Crystal  Space group  Case  Theory  Remark  E_ads per N atom (vs. ½ N2, negative = exothermic, ZPE excluded) [eV]
CoSi (cobalt monosilicide)  P2_13  self-supporting film (orientation (110), thickness 0.62 nm), 12 atomic planes, Si termination top and bottom (termination plane 0.58 Å above the next Co/Si plane), top face covered by 3.7 N/nm² in an ordered layer  DFT-r2SCAN  not checked against measurements; magnetic here, unlike the bulk, perhaps spuriously; the adsorbed layer is unstable against desorbing as molecules  0.26